Q: What does r2SCAN+rVV10 give for a film of GdScO3(001) [Pnma] on InGaP2(100) [P-4m2] [zincblende (110)]?
A: The work of separation (WoS) is 1.52 J m⁻², the shortest interatomic distance across the interface is 1.92 Å and the potential step due to the interface dipole is -1.45 eV.

Q: What does r2SCAN+rVV10 give for I4/m Nb4N5(001) on Fm-3m Cu(100)?
A: The work of separation (WoS) is 1.88 J m⁻², the shortest interatomic distance across the interface is 2.00 Å and the V_CPD is -1.51 eV.

Q: What does r2SCAN+rVV10 give for Fm-3m ScSe(100) on I-42m Cu2CdGeSe4(001) (remark: this method failed a lab check: work of separation)?
A: The work of separation (WoS) is 0.73 J m⁻².

Q: What does r2SCAN+rVV10 give for a film of SrSi6N8(010) [Imm2] on PbO(100) [Pbcm]?
A: The work of separation (WoS) is 0.31 J m⁻², the shortest interatomic distance across the interface is 3.11 Å and the potential step due to the interface dipole is 0.44 eV.